Simulation summary

## Ag2ZnSiTe4 (I-4)
r²SCAN results
bulk elastic modulus: 47 GPa

## hexagonal LaNiAsO6 (P6322)
r²SCAN results
bulk elastic modulus: 167 GPa

## AgCl (P63/mmc)
r²SCAN results
bulk elastic modulus: 51 GPa
experimental value: AgCl (Fm-3m): bulk modulus 44 GPa (adiabatic)

## orthorhombic Mg2MnCu3Bi3 (Imm2)
r²SCAN results
bulk elastic modulus: 67 GPa

## triclinic CaCo4Sn2Sb10 (P1)
r2SCAN+rVV10 results
bulk elastic modulus: 94 GPa

## La3BiO7 (Cmcm)
r²SCAN results
bulk elastic modulus: 135 GPa

## Cu6SnO8 (Fm-3m)
r2SCAN+U results
bulk elastic modulus: 149 GPa

## TaTc (Pm-3m)
r²SCAN results
bulk elastic modulus: 274 GPa